First-principles data

| Crystal | Method | Remark | Reaction barrier measured from the adsorbed reactant [eV] |
|---|---|---|---|
| Ti(NH3)Br* → Ti(HBr)(NH2)* on N/Ti-terminated TiN(100) | optB88-vdW//rev-vdW-DF2 | the same calculation in rev-vdW-DF2 missed its lab check; a lower path, on which other bonds change too, may exist | 2.45 |